Computed values

2H-MoS2 (space group P63/mmc), N on S's site next to interstitial H, 2H polytype, at the measured lattice, charge 0, atom: Mo with 1 N at 2.09 Å and 5 S at 2.40 to 2.41 Å, 2.1 Å from the defect | r2SCAN ΔSCF (remark: such values missed their lab check, which had only other elements) | Mo 3d core-level shift relative to the perfect crystal: 0.07 eV | initial-state term of ΔE_B(Mo 3d) (defective minus perfect crystal): 0.06 eV | final-state term of the Mo 3d CLS (referenced to the defect-free bulk): 0.01 eV